Computed values

Calculations on a cluster of 4 aluminum atoms on an octahedrally coordinated (1T) SnS2 monolayer (most stable cluster geometry obtained, surface reaction not included) with rev-vdW-DF2 (remark: the same calculation in r2SCAN+rVV10 missed its lab check; rests on an intact structure that is metastable against reacting with the surface; the flat form isn't level) yield an energy per atom above the bulk-metal reference of 0.25 eV, an E_b = (E_slab + n E_atom − E_cluster/slab)/n of 3.09 eV and a fragmentation energy into adsorbed clusters of 2 and 2 atoms of 1.54 eV.